- monoclinic hafnia, (Ca_Hf + N_O) complex, charge +2, spin 1/2, on the O site with 3 Hf at a mean 2.08 Å, about C1 symmetry, nucleus: Ca with 6 O at 2.11 to 2.32 Å and 1 N at 2.49 Å, part of the defect, 2.49 Å from the atom with the most spin: HSE06 (remark: the isotropic part lacks core polarization) Ca-43 hyperfine principal value with the smallest modulus -0.85 MHz, ⁴³Ca hyperfine tensor eigenvalue of intermediate absolute value -1.13 MHz, principal ⁴³Ca hyperfine coupling largest in magnitude -1.94 MHz
- beta-gallium(III) oxide, (Ca_Ga + v_Ga) complex, charge -1, spin 1/2, on the Ga site with 4 O at a mean 1.84 Å and the Ga site with 6 O at a mean 2.00 Å, about C1 symmetry, nucleus: Ca with 7 O at 2.16 to 2.83 Å, part of the defect, 2.37 Å from the atom with the most spin: HSE06 (remark: the isotropic part lacks core polarization) Ca-43 hyperfine principal value with the smallest modulus 1.01 MHz, ⁴³Ca hyperfine tensor eigenvalue of intermediate absolute value 1.44 MHz, principal ⁴³Ca hyperfine coupling largest in magnitude 1.59 MHz
- aluminum nitride, (Ca_Al + Ca_Al) complex, charge +1, spin 3/2, about C1 symmetry, nucleus: Ca with 5 N at 2.16 to 2.73 Å, part of the defect, 2.28 Å from the atom with the most spin: HSE06 (remark: the ground state is unsure; the isotropic part lacks core polarization) Ca-43 hyperfine principal value with the smallest modulus -3.68 MHz, ⁴³Ca hyperfine tensor eigenvalue of intermediate absolute value -6.05 MHz, principal ⁴³Ca hyperfine coupling largest in magnitude -12.7 MHz